When Bi2TeS2 (R3m) is calculated with r2SCAN+rVV10, the theoretical density is 7.03 g/cm^3, the formation energy with respect to competing phases is 21 meV per atom and the cohesive energy is 3.13 eV/atom.
We ran r2SCAN on rhombohedral As₂Cu₃Li₂Na (R3̄m, rhombohedral) and found that its shear modulus is 27.9 GPa and its Young's modulus E is 69 GPa.
We ran r2SCAN+U on Mg2VO3 (P-3m1) and found that its energy gain ΔE of the spin-spiral (SS) state vs. the lowest collinear state is 9.7 meV per magnetic atom, its magnitude of the spin-spiral wave vector q is 805 ° per nm, its real-space periodicity of the spiral magnetic order is 4 Å and its angle away from parallel or antiparallel alignment for the spiral's nearest rotating spins is 60 deg.
When orthorhombic BeNa₂Se₂ (Ibam, orthorhombic) is calculated with diffusion Monte Carlo on cohesion (with LDA's fixed nodes), the DMC atomization energy per atom is 3.33 eV/atom.
When Mg2Ge (P63/mmc) is calculated with the RPA on formation and cohesion (on r2SCAN's orbitals), the formation energy in the random phase approximation is -0.14 eV/atom and the cohesive energy E_coh from ACFDT-RPA is 2.34 eV/atom. In experiments on Mg2Ge (Fm-3m), the formation enthalpy is -0.3973 eV/atom (298 K, derived from thermodynamic data).
When LaSiTe3 (P21/c) (light: 520, lifetime: 1, gap: G0W0, bands: semilocal) is calculated with AMSET (on r2SCAN's bands), the electron drift mobility in the PV cell is 12.9 cm2/V·s and the hole drift mobility in the PV cell is 27.9 cm2/V·s.
When the (10-10) surface of Y3GeN2 (P63/mmc) is calculated with r2SCAN+rVV10, the γ_surf is 1.33 J/m^2.
When LiCu2O2 (Pnma) is calculated with r2SCAN, the magnetic moment is 0.00 μ_B/atom.
We ran r2SCAN on orthorhombic Pt₄Si (Pbcm, orthorhombic) and found that its bulk elastic modulus is 237 GPa.
When a tetragonal Au₄Sc₃Zn₂(112) slab (I4/mmm, tetragonal) is calculated with r2SCAN, the workfunction is 3.77 eV.
We ran r2SCAN on a monoclinic LaPd₂Ti₂(201) slab (C2/m, monoclinic) and found that its γ_surf is 1.26 J/m^2.
When rhombohedral Ba₃O₇Sr₄ (R3̄m, rhombohedral) is calculated with diffusion Monte Carlo on cohesion (with LDA's fixed nodes), the DMC atomization energy per atom is 5.19 eV/atom.